First-principles data

formula  system  functional  remark  result
zinc blende ZnO co-doped with 4.17% Li and 4.17% B on the cation sites  cell and ions relaxed to zero stress, single Zn44Li2B2O48 SQS cell  HSE06 on r2SCAN+rVV10 geometries  this method missed its lab check  calculated band gap (counting any defect levels) 2.44 eV
anatase TiO2 with 1 Dy for Ti and 1 Ta for Ti in 16 formula units  lowest arrangement found, stress-free, space group P1  DD-PBE0 on r2SCAN+rVV10 geometries  not checked against measurements; 4f levels left out  calculated band gap 3.59 eV
heterobilayer with WSe2 on top of polar CuBiP2Se6  2×2 stacked on 1×1, lattice mismatch accommodated by straining the polar layer, polarized away from WSe2 with its Cu on the far side  HSE06 on r2SCAN+rVV10 geometries  not checked against measurements  calculated band gap 1.35 eV
wurtzite GaN with P on 8.33% of the anion sites  stress-free, Ga48P4N44 cell  GGA-PBEsol  the same calculation in HSE06 missed its lab check  calculated band gap (counting any defect levels) 1.53 eV